Computed values

Si₂H₆ adsorbed on Ru(0001) already carrying 11.8 Si adatoms per square nanometre, in-plane cell area 1.02 nm² by rev-vdW-DF2 (remark: the layer has a lower arrangement that the search missed) -> longest Si-H bond length in the adsorbate 1.50 Å, adsorbate Si–Si bond length 2.35 Å
Si₃H₈ on Si-terminated tetragonal WSi₂(112) with 9.6 preadsorbed Si atoms/nm², in-plane cell area 1.24 nm² by rev-vdW-DF2 -> longest Si-H bond length in the adsorbate 1.51 Å, adsorbate Si–Si bond length 2.35 Å
SiH3N(C(CH3)(NCH3))(CH3) adsorbed on Ni/Si-terminated NiSi(010) (axes b < a < c) by rev-vdW-DF2 -> longest Si-H bond length in the adsorbate 1.68 Å
Si3H8 adsorbed on Si-terminated tetragonal MoSi2(112) precovered with 16.9 Si per nm², 1.24 nm² cell by rev-vdW-DF2 (remark: the surface itself rearranges; the layer rearranges into a lower form than its reference; the layer has a lower arrangement that the search missed) -> longest Si-H bond length in the adsorbate 1.50 Å, adsorbate Si–Si bond length 2.35 Å
SiH₂OC(CH₃)(CHC(CH₃)(O)) on Ir(211) by rev-vdW-DF2 (remark: a pose with a barely broken bond is lower; some starts fell apart, so it may be short-lived) -> longest Si-H bond length in the adsorbate 1.51 Å
Si₃H₈ adsorbed on the Si-terminated (111) face of C54-type TiSi₂ after preadsorption of 8.8 Br atoms per nm², in-plane cell area 1.36 nm² by rev-vdW-DF2 (remark: the surface itself rearranges; the layer rearranges into a lower form than its reference; it may split as it lands; the search may have missed a lower arrangement of the layer; may include a further rebuilding of the surface; the layer is metastable) -> longest Si-H bond length in the adsorbate 1.50 Å, adsorbate Si–Si bond length 2.35 Å
SiH2CH2CHCH2 adsorbed on Si-terminated MnP-type RhSi(011) (axes b < a < c) by rev-vdW-DF2 -> longest Si-H bond length in the adsorbate 1.65 Å